First-principles data

1. GeSi2 (Cm), +1.5% biaxial strain in the (001) plane, other dimensions held: PET-OMat-S (machine-learned potential) elastic strain energy 5.272 meV/atom, ⟨σ_∥⟩ (tension positive) 2.574 GPa
2. SnWO5 (Pm), -1.2% uniaxial strain along [100]: GGA-PBE elastic strain energy 1.026 meV/atom, σ_uniaxial (tensile > 0) -1.949 GPa
3. ScBN2 (Cm), +2.4% biaxial strain in the (100) plane: GGA-PBEsol elastic strain energy 13.68 meV/atom, ⟨σ_∥⟩ (tension positive) 9.333 GPa
4. HfGeTe4 (Cmc21), -0.75% biaxial strain in the (010) plane: PBE+D3(BJ) elastic strain energy 1.030 meV/atom, ⟨σ_∥⟩ (tension positive) -0.677 GPa
5. SnO, sheet, +0.75% uniaxial strain in its plane, at right angles to a shortest lattice vector: PET-OMat-S (machine-learned potential) elastic strain energy -0.017 meV/atom, uniaxial stress (tension positive) -0.015 N/m
6. WO3 (Pm-3m), -1% biaxial strain in the (001) plane: GGA-PBE elastic strain energy 6.684 meV/atom, ⟨σ_∥⟩ (tension positive) -6.983 GPa
7. Fe2WMoO8 (P2), +0.8% biaxial strain in the (010) plane: PET-OMat-S (machine-learned potential) elastic strain energy 0.948 meV/atom, ⟨σ_∥⟩ (tension positive) 1.628 GPa
8. In2Al4N5Sb (P3m1), +2% biaxial strain in the (0001) plane, other dimensions held: rev-vdW-DF2 (remark: doubtful) elastic strain energy 10.70 meV/atom
9. NiAs-type SnCu (P63/mmc), +2.25% uniaxial strain along [0001], other dimensions held: GGA-PBEsol (remark: doubtful) elastic strain energy 5.567 meV/atom
10. La4N3F3 (P2/m), -3% biaxial strain in the (001) plane: PET-MAD-S 1.6 (machine-learned potential) elastic strain energy 12.93 meV/atom, ⟨σ_∥⟩ (tension positive) -3.923 GPa
11. Sc2GeSiO7 (Cm), +3% biaxial strain in the (001) plane: GGA-PBEsol elastic strain energy 12.00 meV/atom, ⟨σ_∥⟩ (tension positive) 5.570 GPa
12. AlH3 (Pnnm), -1% uniaxial strain along [100]: RPBE elastic strain energy 0.468 meV/atom, σ_uniaxial (tensile > 0) -0.799 GPa